Simulation summary

Ti5Al2C3 MAX phase, Hf incorporated on the Ti sublattice (HfTi) (site 1 of 3), on 1 of 20 sublattice sites by PET-OMat-S (machine-learned potential) → substitutional energy 0.20 eV
GaAlAsSb (R3m), Pb substituting for Al, 1 in 7 by PBE (remark: doubtful: it includes the strain energy of another functional's geometry) → substitutional energy 1.24 eV
hexagonal AgCu2Sn (No. 187), In incorporated on the Sn sublattice (InSn), on 1 of 8 sublattice sites by PET-OMat-S (machine-learned potential) → substitutional energy 0.09 eV
orthorhombic ordered Si0.5Ge0.4Sn0.1 (No. 44), C incorporated on the Ge sublattice (CGe) (next to 4 Ge), on 1 of 20 sublattice sites by r2SCAN → substitutional energy 2.18 eV
tetragonal TaNb2WRu2 (No. 99), Hf incorporated on the Ta sublattice (HfTa), on 1 of 4 sublattice sites by PET-OMAD-S (machine-learned potential) → substitutional energy -0.22 eV
rhombohedral BiSb3STe5 (No. 160), As incorporated on the Te sublattice (AsTe) (site 1 of 5), on 1 of 20 sublattice sites by PBE+D3(BJ) → substitutional energy 0.66 eV
Ga4Al3As7 (Cm), Ge substituting for Al (site 2 of 3), 1 in 6 by PBE (remark: doubtful) → substitutional energy 1.49 eV
tetragonal Th2Ga (No. 140), Si incorporated on the Ga sublattice (SiGa), on 1 of 8 sublattice sites by r2SCAN → substitutional energy -0.37 eV
Ti3AlC2 (P63/mmc), Hf substituting for Ti (3-fold site), 1 in 24 by r2SCAN+rVV10 → substitutional energy 0.27 eV
monoclinic In2Ga3AlSbAs5 (No. 8), Cd incorporated on the In sublattice (CdIn) (next to 2 As and 2 Sb), on 1 of 6 sublattice sites by PBE+D3(BJ) (remark: doubtful: it includes the strain energy of another functional's geometry) → substitutional energy 0.20 eV
tetragonal ordered BaHf0.5Zr0.5O3 (No. 123), Nb incorporated on the Hf sublattice (NbHf), on 1 of 4 sublattice sites by r2SCAN+rVV10 (remark: doubtful: it includes the strain energy of another functional's geometry) → substitutional energy 3.22 eV
6H-SiC, Ga incorporated on the Si sublattice (GaSi) (site 3 of 3), on 1 of 24 sublattice sites by LDA (remark: doubtful: it includes the strain energy of another functional's geometry) → substitutional energy 2.57 eV
tetragonal ordered Ge0.5Si0.5O2 (No. 113), Al incorporated on the Si sublattice (AlSi), on 1 of 4 sublattice sites by PBE+D3 (remark: doubtful: it includes the strain energy of another functional's geometry) → substitutional energy 0.53 eV
tetragonal LaIrSi3 (No. 107), Ba incorporated on the La sublattice (BaLa), on 1 of 5 sublattice sites by MACE-MPA-0 (machine-learned potential) → substitutional energy 1.77 eV
rhombohedral ordered Si0.5Sn0.5 (No. 160), Sb incorporated on the Sn sublattice (SbSn) (next to 4 Sn), on 1 of 16 sublattice sites by LDA (remark: doubtful: it includes the strain energy of another functional's geometry) → substitutional energy 0.24 eV
hexagonal Ga2ScN3 (No. 186), C incorporated on the N sublattice (CN) (next to 3 Ga and 1 Sc), on 1 of 24 sublattice sites by PBE → substitutional energy 3.25 eV
hexagonal LaCl3 (P63/m), Se substituting for Cl, 1 in 18 by PBEsol (remark: doubtful: it includes the strain energy of another functional's geometry) → substitutional energy 3.08 eV
WSiC2 (R3m), B substituting for C (4-fold site), 1 in 14 by PBE → substitutional energy 0.52 eV
rhombohedral ordered InP0.25As0.5Sb0.25 (No. 160), Si incorporated on the Sb sublattice (SiSb), on 1 of 4 sublattice sites by MACE-MPA-0 (machine-learned potential) → substitutional energy 0.65 eV
rhombohedral ZnS (No. 160), As incorporated on the S sublattice (AsS), -1% (111) epitaxial strain, dopant fraction 1/16 by MACE-MPA-0 (machine-learned potential) → substitutional energy 2.14 eV
tetragonal Pd5InP (No. 123), As incorporated on the P sublattice (AsP), on 1 of 4 sublattice sites by r2SCAN → substitutional energy 0.54 eV
trigonal Ge4SiC (No. 156), Al incorporated on the Ge sublattice (AlGe) (site 4 of 4), on 1 of 16 sublattice sites by SevenNet-0 (machine-learned potential) → substitutional energy 0.26 eV
Mg4SnGe (P4/mmm), Sb substituting for Ge, 1 in 4 by r2SCAN+rVV10 (remark: doubtful: it includes the strain energy of another functional's geometry) → substitutional energy -0.03 eV
tetragonal ordered Na0.5Li0.5FeAs (No. 99), P incorporated on the As sublattice (PAs) (site 2 of 2), on 1 of 8 sublattice sites by PBEsol → substitutional energy -0.71 eV
C54 TiSi2, W incorporated on the Ti sublattice (WTi), on 1 of 12 sublattice sites by r2SCAN (remark: doubtful: it includes the strain energy of another functional's geometry) → substitutional energy 0.58 eV
tetragonal Mg4P2Se (No. 123), Sb incorporated on the Se sublattice (SbSe), on 1 of 4 sublattice sites by SevenNet-l3i5 (machine-learned potential) → substitutional energy 2.19 eV
Ag2GaAlSe4 (I-4), Cd substituting for Ga, 1 in 4 by LDA (remark: doubtful: it includes the strain energy of another functional's geometry) → substitutional energy 1.08 eV
hexagonal MoSeTe (No. 186), Sb incorporated on the Se sublattice (SbSe), +1% (0001) epitaxial strain, dopant fraction 1/8 by r2SCAN (remark: doubtful: it includes the strain energy of another functional's geometry) → substitutional energy 2.12 eV
monoclinic BiSb3Se6 (No. 8), Mg incorporated on the Sb sublattice (MgSb) (site 1 of 3), on 1 of 9 sublattice sites by r2SCAN (remark: doubtful: it includes the strain energy of another functional's geometry) → substitutional energy -2.00 eV
hexagonal Li3P (No. 194), Zn incorporated on the Li sublattice (ZnLi) (9-fold site), +2% (0001) epitaxial strain, dopant fraction 1/54 by r2SCAN (remark: doubtful: it includes the strain energy of another functional's geometry) → substitutional energy 1.33 eV
ScInN2 (R-3m), Hf substituting for Sc, 1 in 7 by r2SCAN (remark: doubtful: it includes the strain energy of another functional's geometry) → substitutional energy 1.12 eV
tetragonal ordered Ge0.75Si0.25 (No. 115), Al incorporated on the Si sublattice (AlSi), on 1 of 8 sublattice sites by PET-MAD-S 1.6 (machine-learned potential) → substitutional energy -0.04 eV